{"compound": "ZIF built from Mg nodes and linkers having Br in positions 2, 4 and 5", "method": "PBE-D3", "optical refractive index": 1.527, "largest included sphere diameter [Å]": 8.47}
{"compound": "2-CH₃-substituted Be-based ZIF with Cl at ring positions 4 and 5", "method": "PBE-D3", "optical refractive index": 1.527, "ε_static": 2.62, "largest included sphere diameter [Å]": 8.23}
{"compound": "AlYCaO₄", "space_group": "I4mm", "method": "r²SCAN, of the electrons alone, at long wavelengths", "refraction index": 1.953, "birefringence magnitude": 0.032, "experiment": "AlYCaO4 (I4/mmm): refractive index = 1.929 (at 589 nm, greatest principal value)"}
{"compound": "spinel Sc₂ZnO₄", "method": "r²SCAN, of the electrons alone, at long wavelengths", "refraction index": 2.038, "birefringence magnitude": 0.000}
{"compound": "RhAl₂GaO₆", "space_group": "R-3", "method": "r²SCAN, of the electrons alone, at long wavelengths", "refraction index": 2.143, "birefringence magnitude": 0.008}
{"compound": "TON-type SiGeO4 with 0 CF2 bridges", "method": "PBE-D3", "optical refractive index": 1.523, "ε_static": 4.22, "mass per unit volume [g/cc]": 2.62}
{"compound": "RbMgH3", "space_group": "Pm-3m", "method": "r²SCAN, of the electrons alone", "refraction index": 1.855, "birefringence magnitude": 0.000}
{"compound": "Zn ZIF with 2-Cl linkers containing H at the 4,5-positions", "method": "PBE perturbation theory", "optical refractive index": 1.356}
{"compound": "chabazite-type SiO₂ with 10 sulfur bridges", "method": "PBE-D3", "optical refractive index": 1.630, "ε_static": 4.15, "mass per unit volume [g/cc]": 1.76}
{"compound": "Hg₃PCl₃", "space_group": "P-3m1", "method": "r²SCAN, of the electrons alone, at long wavelengths", "refraction index": 2.311, "birefringence magnitude": 0.097}
{"compound": "Mg ZIF with 2-Cl linkers containing H at the 4,5-positions", "method": "The DFT code (rVV10)", "optical refractive index": 1.315, "ε_static": 2.01, "mass per unit volume [g/cc]": 0.857}
{"compound": "CuKrI", "space_group": "P4/nmm", "method": "r²SCAN, of the electrons alone", "refraction index": 1.837, "birefringence magnitude": 0.272}
{"compound": "NbScO₄", "space_group": "I-4", "method": "r²SCAN, of the electrons alone, at long wavelengths", "refraction index": 2.269, "birefringence magnitude": 0.137}
{"compound": "SiO₂ zeolite TON with 12 bridging CH₂ groups", "method": "PBE perturbation theory", "optical refractive index": 1.619}
{"compound": "M'-TaLuO₄", "space_group": "P2/c", "method": "r²SCAN, of the electrons alone, at long wavelengths", "refraction index": 2.099, "birefringence magnitude": 0.082}
{"compound": "Zn ZIF with 2-Br linkers containing Cl at the 4,5-positions", "method": "PBE perturbation theory", "optical refractive index": 1.507}
{"compound": "Cu₂Ba₂O₃", "space_group": "C2/m", "method": "r²SCAN, of the electrons alone, at long wavelengths", "refraction index": 2.052, "birefringence magnitude": 0.034}
{"compound": "LuNaO₂", "space_group": "I4₁/amd", "method": "r²SCAN, of the electrons alone, at long wavelengths", "refraction index": 1.888, "birefringence magnitude": 0.014}
{"compound": "AlCsSe₂", "space_group": "C2/c", "method": "r²SCAN, of the electrons alone, at long wavelengths", "refraction index": 1.905, "birefringence magnitude": 0.176}
{"compound": "CaAs₂O₆", "space_group": "P-31m", "method": "r²SCAN, of the electrons alone", "refraction index": 1.830, "birefringence magnitude": 0.171, "experiment": "refractive index = 1.629 (at 589 nm, least principal value)"}
{"compound": "Hg₃PbNa₂Cl₁₂", "space_group": "C2/m", "method": "HSE06+D3, of the electrons alone, at long wavelengths", "refraction index": 1.779, "birefringence magnitude": 0.157}
{"compound": "LuPaO4", "space_group": "I41/amd", "method": "r²SCAN, of the electrons alone, at long wavelengths", "refraction index": 2.257, "birefringence magnitude": 0.045}
{"compound": "Zn ZIF with 2-Br linkers containing H at the 4,5-positions", "method": "PBE-D3", "optical refractive index": 1.385, "ε_static": 2.17, "mass per unit volume [g/cc]": 1.42}
{"compound": "LiSiBO4", "space_group": "R3", "method": "r²SCAN, of the electrons alone, at long wavelengths", "refraction index": 1.625, "birefringence magnitude": 0.014}
{"compound": "Ag2Si2O5", "space_group": "Pc", "method": "r²SCAN, of the electrons alone, at long wavelengths", "refraction index": 1.779, "birefringence magnitude": 0.106}